Simulation summary

Ni6Pd2Sn3Sb [Pmm2] / PET-OMat-S (machine-learned potential) / θD from elastic constants 278.2 K
Ca2IrRhSi2 [P21/m] / MACE-MPA-0 (machine-learned potential) / θD from elastic constants 333.9 K
CaLa2HfO6 [P21/c] / GGA-PBEsol / θD from elastic constants 421.0 K
TaNiSi [Pnma] / GGA-PBEsol / θD from elastic constants 430.8 K